Simulation summary

1. metal-ferroelectric-metal stack of (001)-oriented P4mm PbTiO₃ and Pt(001) electrodes at zero bias, 21 cation planes thick, ending in PbO, fcc Pt strained to fit the film, abrupt single-domain model: PBEsol with a finer k-mesh on r²SCAN+rVV10 geometries (remark: the same calculation in HSE06 missed its lab check) electron barrier height for polarization directed away from the interface 1.09 eV, Φ_n (P pointing toward the interface) 0.77 eV, φ_Bp at the interface where P points from the electrode into the film 0.60 eV, p-type Schottky barrier with polarisation pointing towards the interface 0.92 eV
2. a shorted capacitor of tetragonal (P4mm) BaTiO3 (001) between Pt(001) electrodes, 17 cation planes thick, ending in BaO, at -1% biaxial strain, fcc Pt strained to fit the film, abrupt single-domain model: RPBE on r²SCAN+rVV10 geometries (remark: the same calculation in HSE06 missed its lab check) electron barrier height for polarization directed away from the interface 0.40 eV, Φ_n (P pointing toward the interface) 0.81 eV, φ_Bp at the interface where P points from the electrode into the film 1.54 eV, p-type Schottky barrier with polarisation pointing towards the interface 1.13 eV
3. wurtzite-type Al₀.₆₇Sc₀.₃₃N(0001) capacitor with Ti-terminated TiN(111) electrodes at zero bias, monodomain ordered-alloy ferroelectric (zigzag minority-cation chains) 10 cation layers thick, B1 TiN constrained to its in-plane lattice, abrupt interfaces: TASK on r²SCAN+rVV10 geometries (remark: the same calculation in HSE06 missed its lab check; the electrode is strained by up to 5.6%) electron barrier height for polarization directed away from the interface 0.95 eV, Φ_n (P pointing toward the interface) 2.13 eV, φ_Bp at the interface where P points from the electrode into the film 3.07 eV, p-type Schottky barrier with polarisation pointing towards the interface 1.89 eV
4. a shorted capacitor of polar (Pca21) Hf0.5Zr0.5O2 (001) between Ti-ended TiN(111) electrodes, 6 cation planes thick, ordered alloy, rock-salt TiN strained to fit the film, abrupt single-domain model, polarization counted from cubic fluorite: TASK on r²SCAN+rVV10 geometries (remark: the same calculation in HSE06 missed its lab check; the film is so thin that its interfaces distort its middle; the film became distorted at an interface) electron barrier height for polarization directed away from the interface 1.01 eV, Φ_n (P pointing toward the interface) 0.59 eV, φ_Bp at the interface where P points from the electrode into the film 4.24 eV, p-type Schottky barrier with polarisation pointing towards the interface 4.66 eV
5. metal-ferroelectric-metal stack of (001)-oriented P4mm PbTiO₃ and Al(001) electrodes at zero bias, 17 cation planes thick, ending in PbO, fcc Al strained to fit the film, abrupt single-domain model: RPBE on r²SCAN+rVV10 geometries (remark: the same calculation in HSE06 missed its lab check; sensitive to the k-mesh; a band edge is near the Fermi level in r2SCAN+rVV10, so carriers may spill into the film) electron barrier height for polarization directed away from the interface 0.46 eV, Φ_n (P pointing toward the interface) 0.05 eV, φ_Bp at the interface where P points from the electrode into the film 1.32 eV, p-type Schottky barrier with polarisation pointing towards the interface 1.73 eV
6. W/o-Hf₀.₅Zr₀.₅O₂/W stack in short circuit ((001)-oriented Pca2_1 film, (110)-oriented metal), 10 cation layers, ordered cation arrangement, mismatch taken up by straining the bcc W, abrupt interfaces, no domain walls, P = 0 taken at cubic fluorite: PBEsol on r²SCAN+rVV10 geometries (remark: the same calculation in HSE06 missed its lab check) electron barrier height for polarization directed away from the interface 1.30 eV, Φ_n (P pointing toward the interface) 1.63 eV, φ_Bp at the interface where P points from the electrode into the film 2.74 eV, p-type Schottky barrier with polarisation pointing towards the interface 2.41 eV
7. Mo/o-Hf₀.₅Zr₀.₅O₂/Mo stack in short circuit ((001)-oriented Pca2_1 film, (110)-oriented metal), 8 cation layers, ordered cation arrangement, mismatch taken up by straining the bcc Mo, abrupt interfaces, no domain walls, P = 0 taken at cubic fluorite: PBEsol on r²SCAN+rVV10 geometries (remark: the same calculation in HSE06 missed its lab check) electron barrier height for polarization directed away from the interface 1.38 eV, Φ_n (P pointing toward the interface) 1.17 eV, φ_Bp at the interface where P points from the electrode into the film 2.66 eV, p-type Schottky barrier with polarisation pointing towards the interface 2.86 eV
8. metal-ferroelectric-metal stack of (001)-oriented P4mm PbTiO₃ and V(001) electrodes at zero bias, 16 cation planes thick, ending in TiO2 below and PbO above, bcc V strained to fit the film, abrupt single-domain model, polarized away from the top interface: PBEsol with a finer k-mesh on r²SCAN+rVV10 geometries (remark: the same calculation in HSE06 missed its lab check; the electrode is strained by up to 7.9%; sensitive to the k-mesh; carriers spilled into the film in r2SCAN+rVV10, so barriers and fields reflect a pinned band edge, not the interface) electron barrier height for polarization directed away from the interface 0.10 eV, Φ_n (P pointing toward the interface) -0.36 eV, φ_Bp at the interface where P points from the electrode into the film 1.57 eV, p-type Schottky barrier with polarisation pointing towards the interface 2.02 eV
9. zero-bias junction of FE ZrO₂(001) (Pca2_1) with Ti-terminated TiN(111) on both sides, t_FE = 8 cation layers, B1-TiN strained to the FE lattice, abrupt monodomain model, P vs. cubic fluorite: HSE06 band edges on the r²SCAN+rVV10 line-up (remark: this method missed its lab check; a band edge is near the Fermi level in r2SCAN+rVV10, so carriers may spill into the film) electron barrier height for polarization directed away from the interface 1.26 eV, Φ_n (P pointing toward the interface) 0.64 eV, φ_Bp at the interface where P points from the electrode into the film 4.31 eV, p-type Schottky barrier with polarisation pointing towards the interface 4.93 eV
10. a shorted capacitor of polar (Pca21) HfO2 (001) between O-ended RuO2(100) electrodes, 8 cation planes thick, rutile RuO2 strained to fit the film, abrupt single-domain model, polarization counted from cubic fluorite: TASK on r²SCAN+rVV10 geometries (remark: the same calculation in HSE06 missed its lab check; an electrode reconstructed; sensitive to spin) electron barrier height for polarization directed away from the interface 4.80 eV, Φ_n (P pointing toward the interface) 2.94 eV, φ_Bp at the interface where P points from the electrode into the film 1.00 eV, p-type Schottky barrier with polarisation pointing towards the interface 2.86 eV
11. RhAl/ZrO₂/RhAl capacitor (polar Pca2_1 (001) film, (110) electrodes, short-circuited), sharp-interface monodomain model, 8 cation planes, RhAl (CsCl prototype) strained to the film's in-plane cell, cubic fluorite reference for P: TASK on r²SCAN+rVV10 geometries (remark: the same calculation in HSE06 missed its lab check) electron barrier height for polarization directed away from the interface 1.93 eV, Φ_n (P pointing toward the interface) 2.22 eV, φ_Bp at the interface where P points from the electrode into the film 3.19 eV, p-type Schottky barrier with polarisation pointing towards the interface 2.90 eV
12. wurtzite-type AlN(0001) capacitor with Ti-terminated TiN(111) electrodes at zero bias, t_FE = 12 cation layers, TiN (rock salt) strained to the FE, abrupt interfaces, single domain: HSE06 band edges on the r²SCAN+rVV10 line-up (remark: this method missed its lab check; sensitive to spin) electron barrier height for polarization directed away from the interface 2.21 eV, Φ_n (P pointing toward the interface) 2.58 eV, φ_Bp at the interface where P points from the electrode into the film 3.47 eV, p-type Schottky barrier with polarisation pointing towards the interface 3.09 eV
13. zero-bias junction of FE ZrO₂(001) (Pca2_1) with V-terminated VN(111) on both sides, t_FE = 8 cation layers, B1-VN strained to the FE lattice, abrupt monodomain model, P vs. cubic fluorite: PBEsol with a finer k-mesh on r²SCAN+rVV10 geometries (remark: the same calculation in HSE06 missed its lab check; the electrode is strained by up to 5.0%) electron barrier height for polarization directed away from the interface 0.98 eV, Φ_n (P pointing toward the interface) 1.18 eV, φ_Bp at the interface where P points from the electrode into the film 2.88 eV, p-type Schottky barrier with polarisation pointing towards the interface 2.68 eV
14. shorted GaN thin-film capacitor (wurtzite structure, (0001) orientation) with MoN(0001) electrodes terminated by nitrogen, idealized single-domain stack with sharp interfaces, film of 8 cation planes, its in-plane lattice imposed on MoN (NiAs prototype): PBEsol with a finer k-mesh on r²SCAN+rVV10 geometries (remark: the same calculation in HSE06 missed its lab check; an electrode reconstructed; carriers spilled into the film in r2SCAN+rVV10, so barriers and fields reflect a pinned band edge, not the interface; in GaN, electron barriers came out too high and hole barriers too low) electron barrier height for polarization directed away from the interface -0.84 eV, Φ_n (P pointing toward the interface) 1.32 eV, φ_Bp at the interface where P points from the electrode into the film 2.69 eV, p-type Schottky barrier with polarisation pointing towards the interface 0.54 eV
15. tetragonal (P4mm) BaTiO₃(001) sandwiched between VO₂-terminated SrVO₃(001) electrodes under short-circuit conditions, thickness 17 cation planes, terminated by BaO, SrVO₃ in the cubic perovskite structure strained to match the ferroelectric, abrupt junctions, single-domain state: RPBE on r²SCAN+rVV10 geometries (remark: the same calculation in HSE06 missed its lab check; carriers spilled into the film in r2SCAN+rVV10, so barriers and fields reflect a pinned band edge, not the interface) electron barrier height for polarization directed away from the interface 0.41 eV, Φ_n (P pointing toward the interface) -0.16 eV, φ_Bp at the interface where P points from the electrode into the film 1.49 eV, p-type Schottky barrier with polarisation pointing towards the interface 2.05 eV
16. a shorted capacitor of tetragonal (P4mm) BaTiO3 (001) between Au(001) electrodes, 16 cation planes thick, ending in TiO2 below and BaO above, fcc Au strained to fit the film, abrupt single-domain model, polarized toward the top interface: LDA on r²SCAN+rVV10 geometries (remark: the same calculation in HSE06 missed its lab check; sensitive to the k-mesh; a band edge is near the Fermi level in r2SCAN+rVV10, so carriers may spill into the film) electron barrier height for polarization directed away from the interface 0.06 eV, Φ_n (P pointing toward the interface) 0.19 eV, φ_Bp at the interface where P points from the electrode into the film 1.72 eV, p-type Schottky barrier with polarisation pointing towards the interface 1.60 eV